DFT results

Formula	Symmetry	Method	Remark	ΔHf [eV/atom]
wurtzite-derived ZnSiN₂	-	LDA	doubtful: it includes the strain energy of another functional's geometry	-1.30
K₂AlInTe₄	I-42m, tetragonal	PET-OMAD-S (machine-learned potential)	-	-0.72
K₂Au₃	Immm, orthorhombic	PBEsol	-	-0.25
Ca₃CdO₄	P4/mmm, tetragonal	PBE	doubtful: it includes the strain energy of another functional's geometry	-2.61